Calculated properties

CCSD(T)//ωB97X-D3(BJ) predicts that gas-phase W(CO)2(PH3)⁺ production via e⁻ + W(CO)3(PH3) → W(CO)2(PH3)⁺ + CO + 2e⁻ (remark: not checked against measurements; a ground state's spin is unsure) has a minimum energy thermochemically required for the reaction at 0 K of 9.40 eV.
PBE0-D3(BJ)//ωB97X-D3(BJ) gives the gas-phase dissociative ionization e⁻ + Pt(MeCp)Me2(NH2) → PtMe2(NH2) + MeCp⁺ + 2 e⁻ (remark: not checked against measurements; a ground state's spin is unsure) a minimum energy thermochemically required for the reaction at 0 K of 10.38 eV.
CCSD(T)//ωB97X-D3(BJ) predicts that the gas-phase ion-pair formation e⁻ + PMe2(SiMe3) → PMe(SiMe3)⁺ (rearranged) + CH3⁻ + e⁻ (remark: not checked against measurements) has a minimum energy thermochemically required for the reaction at 0 K of 10.05 eV.
r²SCAN-D4//ωB97X-D3(BJ) gives the gas-phase dissociative ionization e⁻ + W(CO)5(py) → W(CO)4(py)⁺ + CO + 2 e⁻ (py: pyridine) (remark: not checked against measurements) a minimum energy thermochemically required for the reaction at 0 K of 9.15 eV.